Simulation summary

gallium arsenide (GaAs), nitrogen substitutional on arsenic adjacent to a gallium vacancy, charge -1, spin 1, about Cs symmetry, nucleus: As with 4 Ga at 2.45 to 2.48 Å, 4.08 Å from the atom with the most spin, mean of 2 alike by DD-PBE0 on HSE06 geometries (remark: the isotropic part lacks core polarization) → isotropic ⁷⁵As hyperfine coupling a 7.82 MHz, axial ⁷⁵As hyperfine coupling b (A∥ = a + 2b) 8.84 MHz